Simulation summary

When the (10-10) surface plane of Y3Pt2AuZn3 [P-62m] (6.3 Å slab) is calculated with r2SCAN meta-GGA, the mean distance to the nearest neighbour is 2.706 Å, the distance between the film's outermost nuclei is 4.830 Å and the shortest distance between two atoms is 2.634 Å.

We ran BLYP on MgPd2Ag6 [C2/m] (remark: doubtful: it includes the strain energy of another functional's geometry) and found that its formation energy is -0.1 eV/atom.